Calculated properties

an AuCu gate on HfO₂ was studied in r2SCAN meta-GGA (remark: a learned potential made the glass), where its separated-electrode WF equals 4.55 eV and its unrelaxed W_sep equals 0.907 J/m^2.

Within r2SCAN meta-GGA, bismuth indium oxide (Bi₂In₂O₇) (space group Fd-3m) is found to have a calculated energy gap of 0.00 eV.

Within HSE06 + spin-orbit coupling, In0.25Ga0.75N/Al0.875Ga0.125N on GaN(0001) (remark: this method failed a lab check: barrier for holes) is found to have a ΔE_v (In₀.₂₅Ga₀.₇₅N relative to Al₀.₈₇₅Ga₀.₁₂₅N) of 0.742 eV.

Within HSE06 + spin-orbit coupling, the interface of GaP₀.₃₁₂₅Sb₀.₆₈₇₅ with Hg₀.₃₁₂₅Cd₀.₆₈₇₅S (substrate: InP(110)) is found to have a ΔE_v (GaP₀.₃₁₂₅Sb₀.₆₈₇₅ relative to Hg₀.₃₁₂₅Cd₀.₆₈₇₅S) of 1.52 eV, a calculated band gap E_g of GaP₀.₃₁₂₅Sb₀.₆₈₇₅ of 0.833 eV and a calculated band gap E_g of Hg₀.₃₁₂₅Cd₀.₆₈₇₅S of 1.47 eV.

CdF₂ (111) [Fm-3m] on top of TbPO₄ (110) [I4₁/amd] was studied in r2SCAN+rVV10, where its interfacial work of separation equals 1.28 J/m^2, its shortest distance across the interface equals 2.14 Å and its interfacial dipole equals -0.905 eV.

Within r2SCAN meta-GGA, Co₂FeAl intermetallic (space group Fm-3m) is found to have a mean atomic volume of 11.3 Å^3/atom.

NiAl (111) [Pm-3m] on top of SrSb₂O₆ (10-11) [P-31m] was studied in r2SCAN+rVV10 (remark: this method failed a lab check: work of separation), where its interfacial work of separation equals 2.34 J/m^2.

the ZnPS₃/In2Se3-oct vdW heterojunction was studied in r2SCAN+rVV10 with HSE06 band edges (remark: this method failed a lab check: barrier for holes), where its ΔE_v (In₂Se₃-oct relative to ZnPS₃) equals -0.107 eV.

Zr3BeB5 (space group Amm2) was studied in r2SCAN meta-GGA, where its −ΔE for reaction with Mg(s) equals 0.00 eV per Mg atom and its relative mass increase Δm/m_0 for the first Mg uptake step equals 0.0 %.

Within r2SCAN+rVV10, Rb₂TeCl₆ (100) [Fm-3m] on top of 4H SiC (11-20) is found to have an interfacial work of separation of 0.412 J/m^2, a shortest distance across the interface of 2.22 Å and an interfacial dipole of -2.39 eV.

Within r2SCAN+rVV10, La (0001) [P6₃/mmc] on top of Bi₂Al₄O₉ (010) [Pbam] (remark: this method failed a lab check: work of separation) is found to have an interfacial work of separation of 3.32 J/m^2.

Within r2SCAN meta-GGA, titanium tin nitride (Ti₆Sn₂N) (space group Fm-3m) is found to have a compression modulus of 138 GPa.